Simulation summary

## hydroxylated monoclinic ZrO2(-111), with 4.5 bridging OH per nm², surface Zr atom (bonded to 7 O and H; 1.2 Å below the adsorbate-free surface's top heavy atom) beside intact adsorbed SiH2(NEt2)2, coverage 0.75 per nm²
PBEsol ΔSCF on r2SCAN+rVV10 geometries results
remark: its lab check passed, but had no case like this; a bond of the surface opens; less sure for a transition metal in a compound
EB(Zr 3d5/2) − EB(substrate Zr 3d5/2): 0.21 eV